DFT results

Compound & Case & Theory & Remark & Segregation energy from an interstitial site in bulk MoSi2 (negative if bound) (most stable site) [eV] \\
\hline
interstitial H at the coincidence interface of tetragonal MoSi2(110) with β-Si3N4(0001) & one solute per 0.53 nm² of interface, lattice-matched at 3:1 surface cells with a 29.9° twist, mismatch strain of 3.1% and 2.8% taken up by Si3N4 & RPBE & not checked against measurements; an idealized interface, with no sites tried inside the Si3N4 & -1.81 \\